DFT-r2SCAN run on Ir4Ge3B in Pm, slab: large (remark: +0.90 eV on another face) finished: r2SCAN adsorption energy difference (H2O minus NH3) = 0.69 eV